DFT results

With r2SCAN, we obtain for Si on C's site near the interface of SiO2 on 4H-SiC(1-100) (0.2 Å into the amorphous SiO2 from interface 2, at a site bonded to 1 O + 3 Si) (remark: one site in one model; one charge is only metastable; its depth differs with its charge; the same calculation in HSE06 missed its lab check) a trap energy E$_T$ − E$_V$ for the +2/+1 transition, with E$_V$ of 4H-SiC of -0.25 eV.